Compound, Symmetry, Functional, Remark, ΔEf [eV per atom]
monoclinic Hg2 S2 Se1 Te7 Zn8, C2, DFT-LDA, -, -0.43
rhombohedral Ba1 F2 Sr1, R3̄m, r2SCAN-L, doubtful: it includes the strain energy of another functional's geometry, -3.00
SrCoGe2O6, C2/c, r2SCAN meta-GGA, -, -2.04
rhombohedral P1 Sr2, R3̄m, HSE06 hybrid DFT, doubtful: it includes the strain energy of another functional's geometry, -0.95
monoclinic In2 Ni4 Sb2 Ti3 Zr1, C2, r2SCAN meta-GGA, -, -0.58
trigonal In3 P1 Sb2, P3̄m1, HSE06 hybrid DFT, doubtful: it includes the strain energy of another functional's geometry, 0.01
LaNiAl4Ge2, R-3m, MS0, doubtful: it includes the strain energy of another functional's geometry, -0.53
tetragonal Ba2 Ga1 Pd1 Rh1, P4/nmm, HSE06 hybrid DFT, doubtful: it includes the strain energy of another functional's geometry, -0.67
rhombohedral C1 I2 Y2, R3̄m, DFT-LDA, doubtful: it includes the strain energy of another functional's geometry, -1.34
rhombohedral Ga1 In3 Mg2 O8, R3m, r2SCAN meta-GGA, -, -2.19
TaFeTe2, P3m1, optB86b-vdW, doubtful: it includes the strain energy of another functional's geometry, -0.23
orthorhombic La1 Pd1 Si1 Zn2, Imm2, r2SCAN meta-GGA, -, -0.65
hexagonal C2 Sb1 Si1 Ti4, P6̄m2, DFT (PBEsol), -, -0.82
orthorhombic S1 Se1 Ta4, Imma, rev-vdW-DF2, -, -0.55
monoclinic Mg1 O4 Zn3, C2/m, MACE-MPA-0 (machine-learned potential), -, -1.84
trigonal Ba1 In1 Sr1 Zn6, P3m1, DFT (PBEsol), -, -0.19